{"compound": "trigonal PoPBr", "space_group": "P3m1, No. 156", "method": "HSE06+D3(BJ)", "calculated minimum vertical band gap [eV]": 0.365}
{"compound": "orthorhombic Ba2TaNbO7 (barium tantalum niobium oxide)", "space_group": "Amm2, No. 38", "method": "SevenNet-l3i5 (machine-learned potential)", "average volume per atom [Å^3/atom]": 15.4}